Computed values

We ran r²SCAN+rVV10 on a slab model of the orthorhombic Pca21 Hf0.5Zr0.5O2 (010) surface (free-standing, 2 cation layers) (P ∥ c, alternating Hf/Zr planes, 2 H2O(ads)/27 Å² on each face) (remark: not checked against measurements) and found that its surface stress along the cell's 5.06 Å edge (positive if tensile) is -0.95 N/m, its surface stress perpendicular to the cell's 5.06 Å edge (positive if tensile) is -1.70 N/m and its magnitude of the shear surface stress along the cell's 5.06 Å edge is 0.10 N/m.
We ran r²SCAN+rVV10 on a slab model of the orthorhombic Pca21 ZrO2 (001) surface (free-standing, 2 cation layers) (polar c axis, OH⁻ groups added to the positive face and H⁺ ions to the negative face, 1 of each per 27 Å² surface cell) (remark: not checked against measurements; it may have no barrier to the lower form; only metastable) and found that its surface stress along the cell's 5.06 Å edge (positive if tensile) is 1.06 N/m, its surface stress perpendicular to the cell's 5.06 Å edge (positive if tensile) is -0.54 N/m and its magnitude of the shear surface stress along the cell's 5.06 Å edge is 2.37 N/m.